DFT results

α-elemental bismuth(0001), 11.5 Å film | PET-MAD-S 1.6 (machine-learned potential) | surface energy per unit area 0.17 J/m2 [measured: Bi (phase not stated): mean surface energy 0.521 J/m² (512 K, in vacuum or argon)]
monoclinic O₅TaV(010) [P2₁/m], 9.3 Å film | DFT-PBEsol | electron affinity 5.30 eV